Computed values

SevenNet-0 (machine-learned potential) predicts that LaYMo2N6 in Amm2, no. 38 (-0.75% biaxial strain in the (010) plane) has an energy relative to the unstrained cell of 0.690 meV/atom and a mean in-plane stress, positive in tension of -1.002 GPa.

SevenNet-0+D3(BJ) (machine-learned potential) gives beta-GaS in P63/mmc (+2% uniaxial strain along [11-20]) an energy relative to the unstrained cell of 1.789 meV/atom and a uniaxial stress, positive in tension of 1.354 GPa.

Hartree-Fock+SOC predicts that SrPb3S4 in R-3m, no. 166 (+0.5% uniaxial strain along [1-100]) has an energy relative to the unstrained cell of 0.157 meV/atom and a uniaxial stress, positive in tension of 0.348 GPa.

DFT-LDA gives LiRhF4 in Cmmm (+2.4% uniaxial strain along [010]) an energy relative to the unstrained cell of 1.354 meV/atom and a uniaxial stress, positive in tension of 1.651 GPa.

MACE-MPA-0+D3(BJ) (machine-learned potential) predicts that monoclinic ZnWO4 (-2% uniaxial strain along [010]) has an energy relative to the unstrained cell of 2.125 meV/atom and a uniaxial stress, positive in tension of -3.066 GPa.

GFN1-xTB (tight binding) predicts that BeCu2BrCl3 in Cm, no. 8 (-2.4% biaxial strain in the (010) plane, other dimensions held) has an energy relative to the unstrained cell of 6.262 meV/atom and a mean in-plane stress, positive in tension of -1.938 GPa.

DFT (PBEsol) predicts that Ruddlesden-Popper Sr2TiO4 in I4/mmm, no. 139 (+0.5% biaxial strain in the (110) plane) has an energy relative to the unstrained cell of 0.471 meV/atom and a mean in-plane stress, positive in tension of 1.350 GPa.

Stillinger-Weber (force field) predicts that zinc-blende CdS in F-43m, no. 216 (-0.5% uniaxial strain along [001]) has an energy relative to the unstrained cell of 0.172 meV/atom and a uniaxial stress, positive in tension of -0.443 GPa.

PET-MAD-S 1.6 (machine-learned potential) predicts that gray tin (Sn) (-1% uniaxial strain along [110]) has an energy relative to the unstrained cell of 0.724 meV/atom and a uniaxial stress, positive in tension of -0.574 GPa.

PET-OMAD-S (machine-learned potential) predicts that stannite Cu2ZnSiTe4 (+1.5% uniaxial strain along [110], other dimensions held) has an energy relative to the unstrained cell of 1.688 meV/atom and a uniaxial stress, positive in tension of 1.366 GPa.

r2SCAN meta-GGA predicts that ScGaAl2N4 in Cmmm, no. 65 (+2% biaxial strain in the (100) plane, other dimensions held) has an energy relative to the unstrained cell of 13.72 meV/atom and a mean in-plane stress, positive in tension of 11.58 GPa.

r2SCAN meta-GGA gives ordered Cd0.75Zn0.25Se in Amm2, no. 38 (+1.2% shear strain between [010] and [100]) an energy relative to the unstrained cell of 0.125 meV/atom and a shear stress of 0.123 GPa.

DFT (PBEsol) predicts that Cd4SSe2Te in R3m, no. 160 (+2% biaxial strain in the (10-10) plane, other dimensions held) has an energy relative to the unstrained cell of 7.725 meV/atom and a mean in-plane stress, positive in tension of 2.066 GPa.

DFT-LDA predicts that Al3NAs2 in I-4m2, no. 119 (+1.5% biaxial strain in the (001) plane) has an energy relative to the unstrained cell of 3.403 meV/atom and a mean in-plane stress, positive in tension of 2.128 GPa.

DFT (PBEsol) predicts that C in Fd-3m (+2.4% uniaxial strain along [111]) has an energy relative to the unstrained cell of 11.19 meV/atom and a uniaxial stress, positive in tension of 26.99 GPa.

MACE-MPA-0 (machine-learned potential) predicts that KB3S5 in P1, no. 1 (+2.4% uniaxial strain along [010], other dimensions held) has an energy relative to the unstrained cell of 4.693 meV/atom and a uniaxial stress, positive in tension of 2.833 GPa.